DFT results

MACE-MPA-0 (machine-learned potential) gives In<sub>Zn</sub> (site 5 of 5) in Zn<sub>5</sub>Mg<sub>2</sub>S<sub>6</sub>Se in R3m (1-in-15 replacement) a substitution energy of 0.71 eV.
LDA gives Ti<sub>Fe</sub> (12-fold site) in Al<sub>8</sub>Fe<sub>5</sub> in I-43m (1-in-10 replacement) a substitution energy of 0.38 eV.
PET-OMat-S (machine-learned potential) gives Sn<sub>Te</sub> in 2H-WTe<sub>2</sub> (1-in-16 replacement) (remark: doubtful: it includes the strain energy of another functional's geometry) a substitution energy of 1.95 eV.
HSE06 predicts that Lu<sub>Sc</sub> (next to 5 As and 1 Te) in Sc<sub>4</sub>As<sub>3</sub>Te in Cmmm (1-in-16 replacement) (remark: doubtful: it includes the strain energy of another functional's geometry) has a substitution energy of -0.12 eV.
r2SCAN gives Y substituting for Au in Nb3Au2 in I4/mmm (1 in 10) a substitution energy of 0.71 eV.
PET-OMat-S (machine-learned potential) predicts that Au substituting for Rh (next to 2 Al and 10 Rh) in Rh7Al in Fm-3m (1 in 28) has a substitution energy of 0.55 eV.
PBEsol gives In<sub>Ga</sub> (site 1 of 3) in Al<sub>3</sub>Ga<sub>3</sub>AsSb<sub>5</sub> in Pm (1-in-6 replacement) a substitution energy of 0.14 eV.
r2SCAN predicts that Sn substituting for Mg (next to 2 Cu, 2 La and 8 Mg) in Mg4LaCu in P-62m (1 in 24) (remark: doubtful) has a substitution energy of -1.20 eV.